Simulation summary

crystal & symmetry & functional & result \\
\hline
Ge₃Sb₄O₁₂ & No. 220 & HSEsol & theoretical band gap 4.79 eV \\
Hf₂Se₃S₃ & No. 6 & r2SCAN+D4 & density 6.31 g/cm³; energy above competing phases 67 meV/atom \\